Calculations on thermal ALD of Ru on Ru(10-15) using sequential pulses of Ru(DMBD)(CO)3, O3 and H2 (doses: 10 Pa for 2 s then 100 Pa for 10 s then 100 Pa for 10 s, with 5 s purges, dmbd: 2,3-dimethylbutadiene) with a mean-field microkinetic model on optB88-vdW//rev-vdW-DF2 (worse than guessing on published processes) (remark: this model missed its lab check; every site acts as a step edge in the model; the precursor already loosens a ligand as it lands; the model has no sink for the precursor's carbon, so any that stays limits growth; no growth of Ru; that may be false, as this functional puts deposition too far uphill) yield a net Ru GPC at 100 °C of 0.00 atoms/nm².